First-principles data

1. CdPb$_{2}$S$_{3}$(0 0 1) surface in Immm, 6.1 Å thin film: PBEsol surface energy 0.6 J/m²
2. Pb3SSeTe in C2/m, (100) facet, slab thickness = 6.5 Å: HSE06 surface energy 0.4 J/m²
3. Nb2Ni2GeSi in Pmc21, (010) surface, 14.2 Å film: HSE06 (remark: doubtful: it includes the strain energy of another functional's geometry) surface energy 2.6 J/m²
4. TiRhPtZn in I-4m2, (100) surface, 6.0 Å film: r2SCAN+SOC surface energy 2.3 J/m²
5. Cd5S4Se in R-3m, (11-20) surface, 3.8 Å film: r2SCAN+D4 surface energy 0.6 J/m²
6. Mn$_{2}$CaSb$_{2}$(11$\bar{2}$0) surface in P$\bar{3}$m1, 4.2 Å thin film: PBEsol (remark: not the ground state) surface energy 0.7 J/m²
7. L12 Al$_{3}$Ti(1 1 1) surface, 9.1 Å thin film: PBEsol surface energy 1.2 J/m²
8. Ru3PtGa4 in R-3m, (10-10) surface, 3.7 Å film: r²SCAN surface energy 1.9 J/m²
9. Ba$_{2}$As(1 0 0) surface in I4/mmm, 4.9 Å thin film: r²SCAN surface energy 0.2 J/m²
10. GaReSi(1 1 0) surface in P4/nmm, 11.2 Å thin film: PBEsol surface energy 2.2 J/m²
11. NaBC(11$\bar{2}$0) surface in P6$_{3}$/mmc, 8.4 Å thin film: PET-MAD-S 1.6 (machine-learned potential) surface energy 1.6 J/m²
12. Tl$_{2}$YNaCl$_{6}$(10$\bar{1}$0) surface in R$\bar{3}$, 8.7 Å thin film: rVV10 (remark: doubtful: it includes the strain energy of another functional's geometry) surface energy 0.4 J/m²
13. InNaFr$_{2}$F$_{6}$(1 1 0) surface in Fm$\bar{3}$m, 12.7 Å thin film: HSE06 surface energy 0.3 J/m²
14. Zn$_{2}$Zr$_{3}$O(0 0 1) surface in P4$_{1}$32, 5.4 Å thin film: LDA (remark: doubtful: it includes the strain energy of another functional's geometry) surface energy 2.0 J/m²
15. Cu$_{4}$Pt$_{5}$Mo(1 1 0) surface in P4/mmm, 3.9 Å thin film: PET-OMAD-S (machine-learned potential) surface energy 2.2 J/m²
16. TlFeS2 in C2/m, (100) surface, 10.1 Å film: PBEsol (remark: not the ground state; doubtful) surface energy 0.2 J/m²
17. TaBa$_{2}$N$_{3}$(0 0 1) surface in C2/c, 19.7 Å thin film: PBEsol surface energy 0.7 J/m²
18. Co$_{3}$Ti(1 0 0) surface in I4/mmm, 7.1 Å thin film: r²SCAN (remark: doubtful: it includes the strain energy of another functional's geometry) surface energy 2.4 J/m²
19. NiRh$_{3}$(1 1 1) surface in Pm$\bar{3}$m, 4.3 Å thin film: PBEsol surface energy 2.3 J/m²
20. Ni$_{5}$Pd$_{2}$Fe(1 0 0) surface in I4/mmm, 5.5 Å thin film: r²SCAN surface energy 2.2 J/m²
21. CoSr$_{3}$C$_{3}$N$_{3}$(0001) surface in P6$_{3}$/m, 10.7 Å thin film: PET-OMat-S (machine-learned potential) surface energy 0.4 J/m²
22. Ti3Cu4Al2 in P-3m1, (11-20) surface, 4.2 Å film: SevenNet-l3i5 (machine-learned potential) surface energy 1.4 J/m²
23. CaNi2Ga in P63/mmc, (10-10) surface, 10.6 Å film: PBEsol surface energy 1.8 J/m²
24. Zn$_{2}$MgSe$_{3}$(1 0 0) surface in I$\bar{4}$m2, 10.1 Å thin film: r2SCAN+D3(BJ) surface energy 0.6 J/m²